DFT results

gas-phase reaction Si(OMe)3(OEt) → Si(OMe)2(OEt) + OMe | PBE0-D3(BJ) | Si-O bond length to the leaving ligand in the reactant 1.626 Å | cumulative Wiberg-Mayer bond order of the leaving ligand to the remaining fragment 0.76 | reciprocal of the compliance constant of the bond that breaks 492 N/m | Q_Bader(L), L = leaving ligand, reactant geometry -0.82 e | electronic dissociation energy with fragments kept at their geometries in the reactant 516 kJ/mol
gas-phase reaction SiF3(OEt) → SiF3 + OEt | PBE0-D3(BJ) | Si-O bond length to the leaving ligand in the reactant 1.595 Å | cumulative Wiberg-Mayer bond order of the leaving ligand to the remaining fragment 0.83 | reciprocal of the compliance constant of the bond that breaks 567 N/m | Q_Bader(L), L = leaving ligand, reactant geometry -0.79 e | electronic dissociation energy with fragments kept at their geometries in the reactant 524 kJ/mol